Simulation summary

PBE+D3 gives In7AlN7As (Pm) a formation energy of -0.01 eV per atom.